Calculated properties

When a pair made of gallium replacing aluminum and a vacant nitrogen site (GaAl–VN) in AlN (charge 0, spin 1/2, about C1 symmetry, nucleus: N with 3 Al at 1.86 to 1.88 Å and 1 Ga at 1.97 Å, 1.97 Å from the atom with the most spin) is calculated with HSE06 hybrid DFT, the ¹⁴N principal hyperfine coupling constant (smallest in magnitude) is 16.3 MHz, the intermediate-magnitude principal value of the ¹⁴N hyperfine tensor is 16.4 MHz, the largest-magnitude principal component of the nitrogen-14 hyperfine interaction is 23.4 MHz and the core spin-polarisation contribution to the ¹⁴N Fermi contact term is -1.96 MHz. We ran HSE06 hybrid DFT on a pair made of lithium replacing gallium and oxygen replacing nitrogen (LiGa–ON) in GaN (charge +1, spin 1, about C1 symmetry, nucleus: N with 3 Ga at 1.90 to 1.92 Å and 1 Li at 1.94 Å, 3.35 Å from the atom with the most spin) and found that its ¹⁴N principal hyperfine coupling constant (smallest in magnitude) is 1.40 MHz, its intermediate-magnitude principal value of the ¹⁴N hyperfine tensor is 2.07 MHz, its largest-magnitude principal component of the nitrogen-14 hyperfine interaction is 7.80 MHz and its core spin-polarisation contribution to the ¹⁴N Fermi contact term is -2.27 MHz. When a pair made of carbon replacing nitrogen and a vacant nitrogen site (CN–VN) in BN (space group F-43m) (charge -1, spin 1/2, about Cs symmetry, nucleus: N with 4 B at 1.53 to 1.58 Å, 4.01 Å from the atom with the most spin, mean of 2 alike) is calculated with HSE06 hybrid DFT, the ¹⁴N principal hyperfine coupling constant (smallest in magnitude) is 8.55 MHz, the intermediate-magnitude principal value of the ¹⁴N hyperfine tensor is 8.65 MHz, the largest-magnitude principal component of the nitrogen-14 hyperfine interaction is 11.7 MHz and the core spin-polarisation contribution to the ¹⁴N Fermi contact term is -0.58 MHz.